Within r²SCAN, H interstitial near the o-Hf0.5Zr0.5O2(100)/a-SiO2 interface (d = 0.9 Å from interface 1 into a-SiO2, bonding: 1 O (q = +1), 1 Si (q = -1)) (remark: one site in one model; shallow levels aren't counted) is found to have a thermodynamically stable charge state at E_F = E_VBM of orthorhombic Hf0.5Zr0.5O2 of 1 e and a favored charge state at E_F = E_C of orthorhombic Hf0.5Zr0.5O2 of -1 e.